Computed values

Q: What does r²SCAN+U+rVV10 give for MnZnGeO4 (No. 62)?
A: The largest atomic magnetic moment is 4.22 Bohr magnetons, the saturation magnetic polarisation J_s is 0.00 T and the E(lowest non-FM order) − E(FM) is -16 meV per magnetic atom.

Task: estimate the r2SCAN result for Ruddlesden-Popper Fe3Sr4O10 (remark: the magnetic order is undecided).
Answer: largest atomic magnetic moment 3.28 Bohr magnetons, saturation magnetic polarisation J_s 0.67 T, abs(P(E_F)) 41 % and E(lowest non-FM order) − E(FM) 1 meV per magnetic atom

Q: What does r2SCAN give for MnAcO3 (No. 221)?
A: The largest atomic magnetic moment is 3.39 Bohr magnetons, the saturation magnetic polarisation J_s is 0.75 T, the abs(P(E_F)) is 100 % and the E(lowest non-FM order) − E(FM) is 31 meV per magnetic atom.

Task: estimate the r2SCAN result for PdV23Sc4Ge24 (No. 5).
Answer: largest atomic magnetic moment 0.75 Bohr magnetons, saturation magnetic polarisation J_s 0.00 T and abs(P(E_F)) 2 %

Task: estimate the r2SCAN result for Al7Sc8NiF48 (No. 148) (remark: the magnetic order is undecided).
Answer: largest atomic magnetic moment 2.22 Bohr magnetons, saturation magnetic polarisation J_s 0.04 T and E(lowest non-FM order) − E(FM) 0.0 meV per magnetic atom

Task: estimate the r2SCAN result for CoTa4C2 (No. 164).
Answer: largest atomic magnetic moment 1.87 Bohr magnetons, saturation magnetic polarisation J_s 0.00 T, abs(P(E_F)) 0.00 % and E(lowest non-FM order) − E(FM) -13 meV per magnetic atom

Q: What does r2SCAN give for RuHf7BaO16 (No. 1) (remark: the magnetic order is undecided)?
A: The largest atomic magnetic moment is 2.83 Bohr magnetons, the saturation magnetic polarisation J_s is 0.15 T and the E(lowest non-FM order) − E(FM) is 0.0 meV per magnetic atom.

Q: What does r²SCAN+rVV10 give for AuPd2Cs2 (No. 166) (remark: the magnetic order is undecided)?
A: The largest atomic magnetic moment is 0.01 Bohr magnetons, the saturation magnetic polarisation J_s is 0.02 T and the abs(P(E_F)) is 16 %.